Computed values

Q: What does r2SCAN+rVV10 give for the (100) surface of Na3GeTe3 [P21/c] (ending in Na over Te)?
A: The outer atoms move out from slab middle (Na) is -0.60 Å.

Task: estimate the r2SCAN result for the (103) surface of Bi2O2Se [I4/mmm] (ending in O over Bi).
Answer: outer atoms move out from slab middle (O) -0.05 Å

Q: What does r2SCAN give for the La9Al3O2(0001) surface [#164] (top layer La3Al, then O)?
A: The outer atoms move out from slab middle (La) is 0.04 Å and the outer atoms move out from slab middle (Al) is -0.22 Å.

Task: estimate the r2SCAN+U result for the Ni(VO)2(PO4)2(10-1) surface [#14] (top layer V, then 2 O).
Answer: outer atoms move out from slab middle (V) -0.21 Å

Task: estimate the r2SCAN+rVV10 result for the (100) surface of KCdGeAs2 [P-1] (ending in K over K and 2 As).
Answer: outer atoms move out from slab middle (K) -0.48 Å

Q: What does r2SCAN give for the (010) surface of ZnInAlO4 [Cmcm] (ending in 2 O over Zn)?
A: The outer atoms move out from slab middle (O) is -0.04 Å.

Q: What does r2SCAN give for the BaMo3O10(100) surface [#14] (top layer 2 O, then O)?
A: The outer atoms move out from slab middle (O) is -0.01 Å.

Task: estimate the r2SCAN result for the Ag3AuS2(10-11) surface [#155] (top layer Ag, then S).
Answer: outer atoms move out from slab middle (Ag) -1.02 Å

Task: estimate the r2SCAN+rVV10 result for the C12H12BIN8Pb(010) surface [#2] (top layer I, then N).
Answer: outer atoms move out from slab middle (I) -0.63 Å

Task: estimate the r2SCAN result for the Rb5InPb8(10-11) surface [#166] (top layer half a plane of Rb, then Rb and Pb).
Answer: outer atoms move out from slab middle (Rb) -0.55 Å

Q: What does r2SCAN+U give for the RbMnO2(100) surface [#2] (top layer Rb, then Rb and Rb)?
A: The outer atoms move out from slab middle (Rb) is -0.08 Å.

Q: What does r2SCAN give for the (0001) surface of Ni3N [P6322] (ending in half a plane of N over 3 Ni)?
A: The outer atoms move out from slab middle (N) is -0.19 Å.